Formula  Symmetry  Case  Theory  Remark  Result
monoclinic ordered Ge0.8Si0.2  #8  neutral germanium vacancy (site 5 of 8), 50-atom cell  LDA  -  computed gap between filled and empty levels 0.000 eV
TiHf2TaSe8  P2/m  -  HSE06+D3(BJ)  -  density of states within about 0.4 eV of the Fermi level 0.265 states/eV per atom
tetragonal Au2Al(001) surface  #141  22.8 Å film  r2SCAN  -  density of states within about 0.2 eV of the Fermi level 0.292 states/eV per atom
triclinic ordered In0.25Al0.75Sb0.25As0.75  #1  -  HSE06  -  computed band gap 1.52 eV
orthorhombic ordered Cs0.5Rb0.5Na2As0.25P0.75  #42  -  r2SCAN+D3(BJ)  doubtful: it includes the strain energy of another functional's geometry  energy of mixing from CsRbNa4As2 and CsRbNa4P2 in the Pmm2 structure -0.528 meV/atom
MgCdHg2Te4  R3m  Zn substituting for Cd, 1 in 4  r2SCAN  -  substitution energy 0.10 eV
hexagonal CaMg14Hf  #187  neutral magnesium vacancy (next to 2 Hf and 10 Mg), 32-atom cell, from the pure elements  r2SCAN+SOC  doubtful: it includes the strain energy of another functional's geometry  defect formation energy 1.54 eV
monoclinic ordered Al0.5Ga1.5S3  #8  -  HSE06  -  computed band gap 3.81 eV